DFT results

1. amorphous InGaZnO4 of low density (4.75 g/cm³), O atom (of a hydroxyl; neighbours Zn at 1.96 Å (which has 4 O), Zn at 2.02 Å (4 O), In at 2.52 Å (5 O); H at 0.963 Å; 0.96 Å from the defect) at interstitial H (charge +1; as a hydroxyl; nearest metals Zn at 2.6 Å, Zn at 2.6 Å and In at 3.1 Å), 1 eV broadening, energy scale calibrated to ZnO's measured peak: LAK with a full core hole on r2SCAN geometries (remark: not checked against measurements; a learned potential made the glass) peak photoabsorption cross section in the single-peaked O K-edge spectrum 1.81 Mb